Simulation summary

PBE gives BaCo9As3P2 in P63/mmc a net magnetic moment μ of 0.00 Bohr magnetons per atom.

PET-OMat-S (machine-learned potential) gives LaBiFe2O6 in R3 (+0.8% equibiaxial strain in (0001)) an E(ε) − E(0) of 1.563 meV/atom and an average in-plane stress (tensile positive) of 2.455 GPa.

HSE06@PBE gives a sheet of SnBiSbTe4 a theoretical minimum direct band gap of 1.052 eV.

PBE gives Pb4C3Ge in Cm a V/N of 21.2 Å³ per atom.

PBE+D3(BJ) gives NaLiBa2As2 in P-62m an E_form of -1.04 eV/atom.

PBEsol gives NaAuSe in P4/nmm a V/N of 20.9 Å³ per atom.

r²SCAN predicts that Ge3Si3N8 in P-6 (remark: doubtful: it includes the strain energy of another functional's geometry) has an E_form of -0.71 eV/atom.

PBEsol gives W3MoGe3Si5 in P4mm (+2.4% (001) biaxial strain, out-of-plane dimension fixed) an electronic density of states near the Fermi level (within about 0.4 eV) of 0.171 states/eV per atom, an E(ε) − E(0) of 23.99 meV/atom and an average in-plane stress (tensile positive) of 11.05 GPa.

PBE predicts that MoNbRu2 in P4/mmm has an electronic density of states near the Fermi level (within about 0.2 eV) of 1.147 states/eV per atom and an avg. Fermi velocity vF of 5.087 10⁵ m/s.

PBE+D3(BJ) gives ScSb3Se4Te2 in R3m (+1% (0001) biaxial strain, out-of-plane dimension fixed) a mean NN distance of 2.865 Å, a minimum distance from Sb to its nearest neighbors of 2.797 Å and a maximum first-shell bond length around antimony of 3.060 Å.

rVV10 predicts that TlPbI3 in Pm-3m (at 2 GPa) (remark: doubtful) has an electron effective mass of 0.13 mₑ.

GW (G0W0 from PBE) gives ordered Sn0.25Ge0.75Se in Pm a theoretical electronic band gap of 0.83 eV.

LDA (VWN) gives MnBi2P2I2 in R-3m a net magnetic moment μ of 0.69 Bohr magnetons per atom.

WC gives ScInN2 in R-3m a theoretical electronic band gap of 1.84 eV.

r²SCAN gives a nanosheet of Sr5SnO6 (remark: doubtful) a VBM depth below vacuum of 1.62 eV.

r²SCAN predicts that Pb2ZrNbO6 in P4/mmm (+1% equibiaxial strain in (001)) has an a-axis length of 5.872 Å, a lattice constant c of 4.088 Å, a D_calc of 8.184 g/cc, a mean NN distance of 2.209 Å, a minimum distance from O to its nearest neighbors of 2.026 Å and a maximum first-shell bond length around oxygen of 2.126 Å.

PBEsol predicts that IrRuGeSi in Pmn21 has an E_form of -0.50 eV/atom.

PBEsol predicts that ScGaO3 in R32 has an E_form of -2.75 eV/atom.

PBEsol+U predicts that Pb2ZrHfO6 in P4mm has a theoretical electronic band gap of 2.16 eV.

PBEsol predicts that Mg3Cu2O4Cl2 in I4/mmm (under 12 GPa) has a V/N of 11.1 Å³ per atom.

PBE gives HgZnGaSb2 in P2/m (under 4 GPa) a maximum first-shell bond length around gallium of 3.068 Å and a (V − V0)/V0 of -8.802 %.

SevenNet-l3i5 (machine-learned potential) gives InGaAl2N4 in P-42m an E_form of -0.78 eV/atom.

PBEsol gives Ga2Ge2Te5 in P-3m1 an electronic density of states near the Fermi level (within about 0.2 eV) of 0.426 states/eV per atom.

LDA gives alpha-cristobalite silica an orientationally averaged effective hole mass (harmonic average) of 1.947 mₑ.